Q: What does r2SCAN+rVV10 give for Y2Mg3Si2 in C2/m, no. 12?
A: The atomic volume is 21.9 Å3/atom.

Q: What does GGA-PBEsol give for AuNiPd2 in P3m1?
A: The near-Fermi-level density of states (DOS, window half-width ≈ 0.2 eV) is 1.374 states/eV per atom, the ⟨v_F⟩ is 2.357 10⁵ m/s, the degree of spin polarisation around E_F is -62.89 % and the maximum local spin moment is 0.761 μB.